Calculated properties

In-Ga-Zn oxide (amorphous, 1:4:1 metal atomic ratio), Ga atom (bonded to 4 O; 2.66 Å from the defect) at an O vacancy holding two H (charge +2; as one H on metal and a hydroxyl; the missing O was bonded to 1 In, 1 Ga and 1 Zn; nearest metals Ga at 2.1 Å, Zn at 2.2 Å, In at 2.7 Å, Ga at 2.8 Å and Zn at 3.1 Å) by r2SCAN (remark: not checked against measurements; a learned potential made the glass; without the cell's charged background, about 0.2 eV higher per unit of positive charge; with the core hole its sign may differ) => Ga 1s binding energy shift in the initial-state approximation, relative to the Ga mean in the pristine film 0.12 eV, initial-state chemical shift of the Ga 1s XPS binding energy from the same atom's defect-free value 0.27 eV
In-Ga-Zn oxide (amorphous, 4:1:1 metal atomic ratio), Ga atom (with a share of the trapped electrons; neighbours O at 1.88, 1.88 and 1.90 Å; nearest metal In at 2.68 Å; 1.61 Å from the defect) at an O vacancy holding one H (charge -1; as H on metal; the missing O was bonded to 1 In and 2 Ga; nearest metals Ga at 1.6 Å, In at 1.7 Å, Ga at 2.1 Å, In at 3.5 Å and In at 3.6 Å) by r2SCAN (remark: not checked against measurements; a learned potential made the glass; it may ionize in a larger cell; metals trap two of the electrons, and in HSE06 such forms are almost never as stable as charge +1; without the cell's charged background, about 0.2 eV higher per unit of positive charge; with the core hole its sign may differ) => Ga 1s binding energy shift in the initial-state approximation, relative to the Ga mean in the pristine film -0.09 eV, initial-state chemical shift of the Ga 1s XPS binding energy from the same atom's defect-free value 0.07 eV
non-crystalline Ga-Zn oxide of metal composition Ga:Zn = 1:1, Ga atom (bonded to 4 O; 3.07 Å from the defect) at interstitial H (charge -1; as a hydroxyl; nearest metals Zn at 2.2 Å, Zn at 2.4 Å, Ga at 2.5 Å, Ga at 3.0 Å and Ga at 3.0 Å) by r2SCAN (remark: not checked against measurements; a learned potential made the glass; metals trap two of the electrons; includes a lasting rearrangement of the glass; without the cell's charged background, about 0.2 eV higher per unit of positive charge; with the core hole its sign may differ) => Ga 1s binding energy shift in the initial-state approximation, relative to the Ga mean in the pristine film 0.05 eV, initial-state chemical shift of the Ga 1s XPS binding energy from the same atom's defect-free value -0.02 eV
Ga2O3 in the amorphous phase, Ga atom (bonded to 4 O; 3.60 Å from the defect) at an O vacancy (charge +2; the missing O was bonded to 3 Ga; nearest metals Ga at 1.8 Å, Ga at 2.5 Å, Ga at 2.5 Å, Ga at 2.5 Å and Ga at 3.1 Å) by r2SCAN (remark: not checked against measurements; a learned potential made the glass; includes a lasting rearrangement of the glass; without the cell's charged background, about 0.2 eV higher per unit of positive charge; with the core hole its sign may differ) => Ga 1s binding energy shift in the initial-state approximation, relative to the Ga mean in the pristine film 0.21 eV, initial-state chemical shift of the Ga 1s XPS binding energy from the same atom's defect-free value 0.13 eV
non-crystalline Ga-Zn oxide of metal composition Ga:Zn = 2:1, Ga atom (bonded to 4 O; 3.14 Å from the defect) at interstitial H (charge -1; as H on metal; nearest metals Ga at 1.6 Å, Ga at 2.5 Å, Zn at 2.6 Å, Ga at 2.9 Å and Ga at 3.1 Å) by r2SCAN (remark: not checked against measurements; a learned potential made the glass; usually not the lowest form at this charge; without the cell's charged background, about 0.2 eV higher per unit of positive charge; with the core hole its sign may differ) => Ga 1s binding energy shift in the initial-state approximation, relative to the Ga mean in the pristine film -0.22 eV, initial-state chemical shift of the Ga 1s XPS binding energy from the same atom's defect-free value -0.19 eV